compound, system, theory, remark, result
"SiO2 (amorphous, surface OH: 4.1 nm⁻²)", "band of the O-H stretch of hydrogen-bonded OH bonded to Si (2 modes per cell) at the reacting site after the step O-H* + Si(nPr)(OMe)3 → O-Si(nPr)(OMe)2* + MeOH, A_cell = 1.5 nm²", GGA-PBEsol, "not checked against measurements; one small patch, and a learned potential made the glass; the product may have lower forms", surface-normal component of the infrared intensity per cell 690 km/mol
clean Si(111)-2×2 with adatoms, "band of the bend of SiH bonded to four Si (2 modes per cell) at the reacting site after the step BH3(g) → BH2* + H* (at an adatom and the nearest rest atom (bare Si and bare Si)), 1.5 nm² cell", GGA-PBEsol, "not checked against measurements; the product may have lower forms; rough, from few k-points", in-plane IR intensity per cell (x + y) 590 km/mol